DFT results

DFT-LDA predicts that the Si(N) defect (next to 1 B) in tetragonal BCa3N3 (P4/mmm) (on 1 of 12 sublattice sites) has a substitution energy of 5.14 eV.
GGA-PBE predicts that the Cd(In) defect in hexagonal Au2Ga2In (P6_3/mmc) (on 1 of 6 sublattice sites) has a substitution energy of 0.17 eV.
PBE+D3(BJ) gives the Ge(Ga) defect (next to 1 Ga and 3 Se) in trigonal Ga2In2SSe3 (P3m1) (on 1 of 8 sublattice sites) a substitution energy of 1.38 eV.
DFT-LDA predicts that the Sn(Ga) defect in rhombohedral Al2GaInO6 (R3) (on 1 of 4 sublattice sites) (remark: doubtful: it includes the strain energy of another functional's geometry) has a substitution energy of 3.23 eV.
revPBE predicts that the Pb(Sn) defect in tetragonal Cd6SbSn (P4/mmm) (on 1 of 4 sublattice sites) (remark: doubtful: it includes the strain energy of another functional's geometry) has a substitution energy of 0.01 eV.
rSCAN gives the Sr(K) defect in bcc potassium (on 1 of 32 sublattice sites) (remark: doubtful: it includes the strain energy of another functional's geometry) a substitution energy of 0.40 eV.
GGA-PBE gives the Sb(Pb) defect in vacancy-ordered double perovskite cesium hexachloroplumbate(IV) (Fm-3m) (on 1 of 4 sublattice sites) a substitution energy of -0.39 eV.
PBE+D3(BJ) gives Cl substituting for S (site 4 of 7) in W4S7Se (Cm) (1 in 14) a substitution energy of 1.67 eV.
rev-vdW-DF2 gives the Bi(Mo) defect in hexagonal MoSe4Ta (P-6m2) (on 1 of 4 sublattice sites) a substitution energy of 4.21 eV.
rSCAN gives the As(S) defect (site 1 of 3) in monoclinic Cd4S3Se2Zn (Cm) (on 1 of 9 sublattice sites) (remark: doubtful: it includes the strain energy of another functional's geometry) a substitution energy of 2.52 eV.
DFT-LDA gives the Ge(In) defect in trigonal indium antimonide (P3m1) (on 1 of 18 sublattice sites) (remark: doubtful: it includes the strain energy of another functional's geometry) a substitution energy of 0.85 eV.
GGA-PBE gives the P(C) defect (next to 3 Nb and 1 Si) in hexagonal C2NbSi (P6_3mc) (on 1 of 16 sublattice sites) (remark: doubtful: it includes the strain energy of another functional's geometry) a substitution energy of 0.34 eV.
SevenNet-0 (machine-learned potential) predicts that the F(H) defect in trigonal BaGa2H2 (P-3m1) (on 1 of 12 sublattice sites) (remark: doubtful: it relaxed to a cell whose proportions differ from the given one's by over 8%) has a substitution energy of -3.78 eV.
GGA-PBE predicts that the Sc(Ta) defect in trigonal C4Si3Ta (P3m1) (on 1 of 4 sublattice sites) has a substitution energy of -0.50 eV.
PET-MAD-S 1.6 (machine-learned potential) predicts that Cd substituting for Ga (site 3 of 3) in Ga3AlN3P (P3m1) (1 in 12) has a substitution energy of 1.63 eV.
r2SCAN+rVV10 gives the Bi(Te) defect in a sheet of molybdenum ditelluride (on 1 of 24 sublattice sites) a substitution energy of 1.58 eV.
GGA-PBE gives the P(C) defect (next to 4 Hf and 2 Ta) in tetragonal C3HfTa2 (I4/mmm) (on 1 of 15 sublattice sites) (remark: doubtful: it includes the strain energy of another functional's geometry) a substitution energy of 1.88 eV.
LAK gives the As(P) defect (next to 6 Os and 3 Zr) in trigonal OsPZr (P31m) (on 1 of 9 sublattice sites) (remark: doubtful: it includes the strain energy of another functional's geometry) a substitution energy of 0.89 eV.
GGA-PBE gives N substituting for S (next to 3 W) in NbWS4 (P-6m2) (1 in 16) (remark: doubtful: it includes the strain energy of another functional's geometry) a substitution energy of 1.57 eV.
GGA-PBE predicts that the Ta(Ga) defect in gallium nitride (biaxial ε_∥ = +0.75% on (0001), doping level 1/18) has a substitution energy of 2.16 eV.
GGA-PBE gives Cu substituting for Mg in Be3MgO4 (I-42m) (1 in 8) a substitution energy of 4.81 eV.
revPBE+D3(BJ) gives the I(S) defect in rhombohedral In2SSe (R3m) (on 1 of 7 sublattice sites) (remark: doubtful: it includes the strain energy of another functional's geometry) a substitution energy of 1.31 eV.
AM05 gives the P(N) defect (site 2 of 2) in monoclinic N3NbTa5 (Cm) (on 1 of 9 sublattice sites) (remark: doubtful: it includes the strain energy of another functional's geometry) a substitution energy of 3.97 eV.
GGA-PBEsol predicts that the Hg(Ga) defect in tetragonal Ga2S2Te (I4_1md) (on 1 of 12 sublattice sites) has a substitution energy of 1.85 eV.
r²SCAN gives Ge substituting for Ga in SrGaAl2As (P3m1) (1 in 6) a substitution energy of -0.45 eV.
GGA-PBEsol predicts that the As(S) defect in cubic hafnium oxysulfide (P2_13) (on 1 of 8 sublattice sites) has a substitution energy of 3.32 eV.
AM05 gives the P(S) defect (4-fold site) in orthorhombic AgS3Ta (Cmcm) (on 1 of 18 sublattice sites) (remark: doubtful: it includes the strain energy of another functional's geometry) a substitution energy of 1.38 eV.
GGA-PBEsol predicts that the Cr(Co) defect in rhombohedral CoO2Zn (R-3m) (on 1 of 7 sublattice sites) (remark: not the ground state) has a substitution energy of -2.11 eV.
DFT-LDA gives the C(N) defect (next to 1 Al and 3 Ga) in trigonal AlGaN2 (P3m1) (on 1 of 18 sublattice sites) (remark: doubtful: it includes the strain energy of another functional's geometry) a substitution energy of 4.71 eV.
PET-OMat-S (machine-learned potential) predicts that Si substituting for Ga in InGaAsSb (P3m1) (1 in 9) has a substitution energy of 1.06 eV.
PET-OMat-S (machine-learned potential) gives Fe substituting for Al (site 3 of 6) in Al3N2P (P3m1) (1 in 18) a substitution energy of 2.57 eV.
revTPSS predicts that the W(Ta) defect in orthorhombic Si4TaTi3 (Pmmm) (on 1 of 4 sublattice sites) (remark: doubtful: it includes the strain energy of another functional's geometry) has a substitution energy of 0.67 eV.